{"formula": "first intermediate in the aqueous oxidation of the Si-As bond of SiH2(OH)-AsH2 (a cluster model of arsenic-doped silicon) by H2O2 with F⁻", "case": "3 further explicit waters, etchant at 1 mol/L, its parts already together, multistep oxidation; at this point: adduct", "xc": "ωB97M-V/SMD//B3LYP-D4", "Wiberg bond index of the Si–As bond to the leaving group": 0.62, "partial charge on the central Si from IAO population analysis [e]": 1.19, "partial charge on the leaving arsenic from intrinsic atomic orbital analysis [e]": -0.34, "bond order (Wiberg) of the new Si–F linkage": 0.44}